First-principles data

Crystal	Space group	System	Theory	Remark	Result
K4PtNi	R-3m	-	GGA-PBEsol	doubtful	density of states N(E) averaged over approximately EF ± 0.2 eV 0.665 states/eV per atom
Cd2ZnS3	C2	(100) surface, 6.0 Å film	PET-OMat-S+D3(BJ) (machine-learned potential)	-	surface energy 0.6 J/m^2
HfSn2S6	C2/m	sheet, 1 layer	r²SCAN	-	ionization energy 6.9 eV
tetragonal AlNiRuTi	#99	(110) surface plane, slab thickness = 4.3 Å	PET-OMat-S (machine-learned potential)	-	surface energy 1.9 J/m^2
ScHfCN	R3m	O substituting for N, 14.3% O	GGA-PBE	-	lattice parameter a 3.251 angstrom; c 15.94 angstrom; average bond length at the dopant site (6 nearest neighbors) 2.347 angstrom; per-atom volume change ΔV/V0 0.037 %
tetragonal As2OSr4	#139	calcium at the strontium position (Ca_Sr) (10-fold site), 1-in-20 replacement	GGA-PBEsol	-	lattice parameter a 4.794 angstrom; c 16.19 angstrom; average bond length at the dopant site (2 nearest neighbors) 2.698 angstrom; per-atom volume change ΔV/V0 -0.502 %
HfSiO4	Cmmm	(010) surface, 16.4 Å film	r²SCAN	-	electron affinity χ 5.3 eV
Ga3As2Sb	Imm2	(100) surface, 6.2 Å film	GGA-PBEsol	-	mean distance to the closest neighbouring atom 2.490 angstrom; slab thickness between the outermost nuclei 4.787 angstrom; shortest interatomic distance d_min 2.443 angstrom
Mn3PtNi8	P4/mmm	-	GGA-PBEsol	-	density of states N(E) averaged over approximately EF ± 0.4 eV 1.030 states/eV per atom; near-EF spin polarization -2.25 %; largest local magnetic moment (spin contribution) 3.296 Bohr magnetons
rhombohedral ordered Cd0.5Hg0.5Te0.125S0.375Se0.5	#160	-	PET-OMAD-S (machine-learned potential)	-	atomic volume 28 Å3/atom
Ag2In3	-	(0001)-oriented film, ≈12 Å thick, In → Al substitution at the outermost In sites	GGA-PBEsol	-	electron work function 4.4 eV
Sb2OS2	C2/m	sheet, 1 layer	SCAN	-	theoretical Eg 2.2 eV